Q: What does r2SCAN give for La2OTeS (Ima2)?
A: The mean electronic relative permittivity is 6.787 and the long-wavelength refractive index (mean over directions) is 2.605.

Task: estimate the MS2 result for Cd3STe2 (Imm2) (remark: doubtful: it includes the strain energy of another functional's geometry).
Answer: energy of formation -0.46 eV/atom